Q: What does PET-OMat-S (machine-learned potential) give for Al2AuPd4Li in R-3m?
A: The volume is 14.7 Å³ per atom.

Q: What does PBE+D3 give for luzonite-type Ga3InAs4 (under biaxial strain of +2.4% in the (001) plane, other dimensions fixed) (remark: doubtful: it includes the strain energy of another functional's geometry)?
A: The energy relative to the unstrained cell is -0.181 meV/atom.

Q: What does SevenNet-0 (machine-learned potential) give for CaNaO2 in P4/mmm?
A: The elastic Debye temperature is 476.5 K.

Q: What does GGA-PBEsol give for NiIrGe2 in Pmn21 (-1% (001) biaxial strain)?
A: The density of states within about 0.2 eV of the Fermi level is 0.182 states/eV per atom, the energy relative to the unstrained cell is 2.635 meV/atom and the mean in-plane stress, positive in tension is -2.853 GPa.

Task: estimate the GGA-PBE result for Al5Mg2 in I4/mmm (cell parameters taken from In2Al5) (remark: doubtful: the cell isn't fully relaxed).
Answer: density of states within about 0.2 eV of the Fermi level 0.395 states/eV per atom

Q: What does GGA-PBEsol give for 4H-silicon carbide (initial structure: P63mc, variant 1)?
A: The static dielectric constant is 10.6.
Experiment gives it a static permittivity of 9.66 (4H, 300 K).

Q: What does GGA-PBE give for MnMg4O5 in R-3m (under uniaxial strain of +0.8% in the [0001] direction)?
A: The lattice constant a is 3.030 Å, the lattice constant c is 37.61 Å, the density is 3.868 g/cm³, the mean distance to the nearest neighbour is 2.141 Å, the shortest distance from Mg to its first shell of neighbours is 2.123 Å and the longest distance from Mg to its first shell of neighbours is 2.140 Å.

Q: What does r²SCAN give for InAg in P4/mmm (P4/mmm symmetry prior to optimization)?
A: The lattice constant a is 3.086 Å, the lattice constant c is 4.292 Å, the density is 9.046 g/cm³, the mean distance to the nearest neighbour is 3.061 Å and the shortest distance from Ag to another atom is 3.061 Å.